Simulation summary

Formula & Space group & Method & Formation energy [eV per atom] \\
\hline
tetragonal Y$_2$Zn$_2$Al & P4/mbm, No. 127 & r²SCAN & -0.44 \\
tetragonal V$_4$W$_3$ & I4/mmm, No. 139 & r²SCAN & -0.06 \\
orthorhombic CaLaRu$_6$B$_4$ & Pmmm, No. 47 & r²SCAN & -0.37 \\
hexagonal Mg$_6$RhGa$_2$ & P$\bar{6}$2m, No. 189 & r²SCAN & -0.26 \\